NiAl2 [Fm-3m, cubic] by phonons alone in r2SCAN, at 300 K => electron mean free path λ at 300 K (r2SCAN) 14.0 nm
Heusler ScNi2Sn [Fm-3m] by phonons alone in r2SCAN, at 300 K => electron mean free path λ at 300 K (r2SCAN) 3.7 nm
ScZnSn [P63/mmc] by phonons alone in r2SCAN, at 300 K => electron mean free path λ at 300 K (r2SCAN) 18.4 nm
BaTl2 [P63/mmc, hexagonal] by phonons alone in r2SCAN, at 300 K => electron mean free path λ at 300 K (r2SCAN) 27.8 nm